Simulation summary

SevenNet-0 (machine-learned potential) gives the copper silver germanide Cu₆Ag₂Ge (space group Imm2) a transverse speed of sound in a polycrystal of 1.733 km/s and an elastic Debye temperature of 243.1 K.